Computed values

With r²SCAN+rVV10, we obtain for PbPo2 (I4/mcm) a shear modulus μ of 15 GPa and a modulus of elasticity in tension of 39 GPa.

Calculations on ordered PrTe0.75Se0.25 (R-3m, no. 166) with r2SCAN yield a shear modulus μ of 26 GPa and a modulus of elasticity in tension of 69 GPa.